Simulation summary

According to HSE06 on r²SCAN geometries, an O atom (bonded to 3 In and 1 Ga; 2.63 Å from the defect) at an O vacancy holding one H (charge -1; as H on metal; the missing O was bonded to 3 In; nearest metals In at 2.0 Å, In at 2.2 Å, In at 2.3 Å, Ga at 3.2 Å and Zn at 3.6 Å) in a-InGaZnO4 (low density, 4.75 g/cc) (remark: such values missed their lab check; a learned potential made the glass; it may ionize in a larger cell; metals trap two of the electrons, and in HSE06 such forms are almost never as stable as charge +1) has a quadrupole coupling C_Q of ¹⁷O of 1.02 MHz.